GaAl5As6 (Pmm2), Mg substituting for Al (site 1 of 3), 20% Mg
functional: PBE
unit-cell parameter a: 4.019 Å
b lattice parameter: 12.35 Å
unit cell dimension c: 5.850 Å
⟨dNN⟩ (dopant site, 4-fold coordination): 2.630 Å
change in cell volume per atom: 2.614 %

4H-silver(0001) surface, film 4.7 angstroms in thickness
functional: SevenNet-0 (machine-learned potential)
surface energy γ: 0.77 J/m^2
measured: Ag (Fm-3m): mean surface energy 1.14 J/m²

ordered W0.5Mo0.5N (P3m1)
functional: PBE
density of states N(E) averaged over approximately EF ± 0.2 eV: 0.639 states/eV per atom

L21 Co2CrSi, Ga replacing Si, 1 of 8 replaced
functional: r2SCAN
remark: doubtful: the average over energy may be far from the value at the Fermi level itself, and can even change the other way
degree of spin polarisation around EF: 96.17 %

FeB-type hafnium monosilicide(100) surface, film 17.2 angstroms in thickness
functional: r2SCAN+rVV10
density of states N(E) averaged over approximately EF ± 0.2 eV: 0.420 states/eV per atom

indium bismuthide(001) surface (P4/nmm), film 4.9 angstroms in thickness
functional: revPBE
remark: doubtful: it includes the strain energy of another functional's geometry
surface energy γ: 0.06 J/m^2

TaSiC2(11-20) surface (R3m), film 4.8 angstroms in thickness
functional: PBE
mean distance to the closest neighbouring atom: 1.897 Å
z_max − z_min of the slab's atomic positions: 3.382 Å
shortest nearest-neighbor distance: 1.820 Å

ordered Mg0.8Cd0.2O (I4/m), Cu replacing Cd, 1 of 4 replaced
functional: PBEsol+U
remark: doubtful
calculated maximum gap around the Fermi energy: 1.567 eV